With PET-OMAD-S (machine-learned potential), we obtain for Li4NP3Zn4 [No. 215] (remark: doubtful: the cell and its end members may not have kept one structure) a mixing enthalpy with respect to F-43m LiZnP and F-43m LiZnN of 65.67 meV per atom.